tetragonal WO3 (P4/ncc) (-0.75% uniaxial strain along [001]) was studied in PET-OMAD-S (machine-learned potential), where its energy relative to the unstrained cell equals 0.464 meV/atom and its uniaxial stress, positive in tension equals -1.475 GPa. Within MACE-MPA-0 (machine-learned potential), ZrNiGe4 (P4/mmm) (+2% biaxial strain in the (001) plane, other dimensions held) (remark: doubtful: it relaxed to a cell whose proportions differ from the given one's by over 8%) is found to have an energy relative to the unstrained cell of 8.305 meV/atom and a mean in-plane stress, positive in tension of 3.463 GPa.